Simulation summary

perovskite BaTiO$_3$ with 6 Ba replaced by Pb in a supercell of 8 formula units (SQS, no configurational averaging, zero stress, space group: P4mm) was studied in r²SCAN+rVV10 (remark: not checked against measurements), where its CN_eff(Ba) equals 11.6, its largest deviation of Ba from its ideal lattice site equals 0.18 Å, its average length of the bonds to titanium equals 1.924 Å, its d$_{min}$ of Ti bonds equals 1.780 Å, its CN_eff(Ti) equals 4.9 and its largest deviation of Ti from its ideal lattice site equals 0.29 Å.